Formula & Space group & Theory & Result \\
\hline
orthorhombic GaAu₈Sc₂ & Immm & r2SCAN & nearest neighbours (Au–Ga) 2.51 Å; nearest neighbours (Au–Au) 2.83 Å; nearest neighbours (Sc–Au) 2.86 Å \\
Ni(IO3)2·4H2O & P21/c & r2SCAN+rVV10 & nearest neighbours (H–O) 0.98 Å; nearest neighbours (I–O) 1.81 Å; nearest neighbours (Ni–O) 2.01 Å \\